GGA-PBEsol predicts that a gate stack of 3.2 nm HfO2 on 1.6 nm SiO2 with isolated Zr dopants in the HfO2 has an equivalent oxide thickness of 2.32 nm.